- Hf₂Ni₂Ir in P4/mbm, 193Ir Mössbauer spectrum: r²SCAN quadrupole splitting (QS) at the Ir site 3.05 mm/s, Vzz(Ir) 19.8 ×10²¹ V/m², ηQ(Ir) 0.00
- PbTi₂O₆ in C2/m, Cl_O defect, 4i position, fractional coordinates 0.35, 0, 0.89: r2SCAN with HSE06 band edges (remark: further charges may be stable) E(+/0) - E_VBM 2.21 eV
- Ag2AuGa2 in C2/c: r²SCAN Vzz(Au) 13.4 ×10²¹ V/m², ηQ(Au) 0.52, Au NQCC (absolute value) 178 MHz, highest Au NQR frequency 92.7 MHz
- Na₄RuH₆ in R-3c, evaluated at temperature T = 300 K: r²SCAN lattice thermal conductivity along the a axis 2.6 W m⁻¹ K⁻¹, lattice thermal conductivity along the b axis 2.6 W m⁻¹ K⁻¹, lattice thermal conductivity κl in the c direction 3.2 W m⁻¹ K⁻¹
- FeNi₂AuN in P4/mmm: r2SCAN+SOC μ_orb of Fe (spins ∥ c) 0.047 μB, orbital moment per Fe atom (M ∥ a) 0.011 μB, orbital moment per Au atom (M ∥ a) 0.026 μB
- film of Bi₂Sn₂O₇(110) (Fd-3m) on AlInAs₂(100) (P-4m2) [zincblende (110)]: r2SCAN+rVV10 interface dipole -0.32 eV
- Sr₂Al₆O₁₁ in Pnnm, holes: HSE06+SOC (remark: The holes are so heavy that they may hop rather than move in bands, which the calculation assumes) thermopower S with 1e+18 carriers/cm³ at 300 K 697 μV K⁻¹, thermopower S with 1e+19 carriers/cm³ at 300 K 498 μV K⁻¹, thermopower S with 1e+20 carriers/cm³ at 300 K 298 μV K⁻¹, thermopower S with 1e+21 carriers/cm³ at 300 K 76 μV K⁻¹
- Ba6AuAs2P in P21/c: r2SCAN+rVV10 Vzz(Au) -59.6 ×10²¹ V/m², ηQ(Au) 0.08, Au NQCC (absolute value) 788 MHz, highest Au NQR frequency 395 MHz
- MgMoO₄·H₂O in P-1, Hᵢ defect: HSE E(+/0) - E_VBM 4.11 eV, E_CBM - E(+/0) 1.59 eV, E(0/−) - E_VBM 4.90 eV, E_CBM - E(0/−) 0.79 eV
- calcium hafnium sulfide in Pnma, Mn_Hf defect, growth conditions giving the lowest defect formation energy: r2SCAN with HSE06 band edges (remark: further charges may be stable) defect formation energy at the valence band maximum (q = +1) 1.48 eV, defect formation energy at the valence band maximum (q = 0) 1.21 eV
- Fe₂RhPt in I4/mmm: r2SCAN+SOC μ_orb of Fe (spins ∥ c) 0.064 μB, orbital moment per Fe atom (M ∥ a) 0.058 μB
- Ca₅Ir₃O₁₂ in P-62m, neutral V_Ir defect, μ_Ir at the Ir-rich limit: r²SCAN (remark: ends as Ca on Ir's site, 3.9 Å from a vacancy of Ca) formation energy E_f 3.7 eV
- SrZnAsF in P4/nmm, O on F's site, in the growth that favours it most: r2SCAN with HSE06 band edges defect formation energy at the valence band maximum (q = 0) 0.58 eV
- C₉H₃F₅O₂ in P-1: r2SCAN+rVV10 shifted to the HSE06 gap Abbe number (νd) 12
- LiTa3O8 in C2/c, W on Ta's site, site 8f at 0.24 0.09 0.75, in the growth that favours it most: r2SCAN with HSE06 band edges defect formation energy at the valence band maximum (q = +1) -3.42 eV, defect formation energy at the valence band maximum (q = 0) 0.75 eV, defect formation energy at the valence band maximum (q = -1) 5.13 eV, defect formation energy at the valence band maximum (q = -2) 9.66 eV, defect formation energy at the valence band maximum (q = -3) 14.45 eV
- Rb₆Au₂OBr₂ in C2/m, 197Au Mössbauer spectrum: r2SCAN+rVV10 quadrupole splitting (QS) at the Au site -0.27 mm/s, Vzz(Au) -2.56 ×10²¹ V/m², ηQ(Au) 0.03
- CoPd₂S₂ in Ibam: r2SCAN+SOC magnetocrystalline anisotropy energy per unit volume 0.42 MJ/m³, magneto-crystalline anisotropy energy E_MCA 0.19 meV per magnetic atom
- LaIrAl₂ in Cmcm: r²SCAN Vzz(Ir) 27.2 ×10²¹ V/m², ηQ(Ir) 0.22
- C₂H₃KN₈O₂ in P-1, electrons: HSE06+SOC max. power factor/τ (T = 900 K) 9.0 ×10¹⁰ W/(m K² s)
- Ca2TiSnSi2O10 in P-1, Al on Sn's site, in the growth that favours it most: r2SCAN with HSE06 band edges defect formation energy at the valence band maximum (q = 0) 1.83 eV
- Ca₂InAlSe₅ in Cmc2₁: r2SCAN+rVV10 square root of the a-axis mean-square displacement of Al at 298 K 0.093 angstrom, u_rms(Al) along b at 298 K 0.112 angstrom, rms displacement of Al along c at 298 K 0.102 angstrom, square root of the a-axis mean-square displacement of Se at 298 K 0.103 angstrom, u_rms(Se) along b at 298 K 0.112 angstrom, rms displacement of Se along c at 298 K 0.109 angstrom
- VCr2Ga in P42/mmc: r²SCAN PDOS(EF) of vanadium 3d orbitals per eV per atom of V 0.62, PDOS(EF) of chromium 3d orbitals per eV per atom of Cr 0.36, PDOS(EF) of gallium 4s orbitals per eV per atom of Ga 0.023, PDOS(EF) of gallium 4p orbitals per eV per atom of Ga 0.19
- HfSiO₄ glass, Agᵢ defect, averaged over sites: HSE (remark: this method missed its lab check; a learned potential made the glass; only 2 of 6 sites gave a value) vertical defect level above Ev, charge state +1 to +2 -0.47 eV, Ec − E_vert(+1→+2) 6.49 eV
- NaCoCl₄ in P-1: r2SCAN+U n-type DOS effective mass 11 m₀, effective density of states in the conduction band at 300 K 8.8e+20 cm^-3, mdh* 10 m₀, NV (300 K) 8.1e+20 cm^-3
- Th₃Ir₂Ge₄ in C2/m: r²SCAN Vzz(Ir) 33.4 ×10²¹ V/m², ηQ(Ir) 0.34, Ir NQCC (absolute value) 659 MHz, highest Ir NQR frequency 336 MHz
- R-3m GeSb2Te4(0001) on F-43m SiC(110): r2SCAN+rVV10 with HSE06 band edges (remark: this method missed its lab check) conduction band offset ΔEc (positive if lower in SiC) -0.68 eV
- Hg5Te4Se in R3m: HSE06+SOC intrinsic Scc(300 K) -90 μV K⁻¹, intrinsic Scc(600 K) -112 μV K⁻¹, intrinsic Scc(900 K) -85 μV K⁻¹
- trivanadium heptoxide in P2₁: r2SCAN+U V/N 10 Å³ per atom
- Ba₆SnO₂ in C2/m: r2SCAN+rVV10 Vzz(Sn) -5.56 ×10²¹ V/m², ηQ(Sn) 0.59, Vzz(O) -1.26 ×10²¹ V/m², ηQ(O) 0.58, O NQCC (absolute value) 0.777 MHz, highest O NQR frequency 0.221 MHz
- Cu₂P₃O₁₀ in P2₁/m: r²SCAN C46 5.6 GPa
- Sr₄FeIrO₈ in Cmmm: r2SCAN+U Vzz(Ir) -20.2 ×10²¹ V/m², ηQ(Ir) 0.07, Ir NQCC (absolute value) 398 MHz, highest Ir NQR frequency 199 MHz
- film of W₂C(010) (Pbcn) on MgAg(111) (Pm-3m): r2SCAN+rVV10 work per unit area to separate the interface into two free surfaces 2.95 J/m2, minimum distance across the interface d_min 2.21 angstrom, CPD 0.50 eV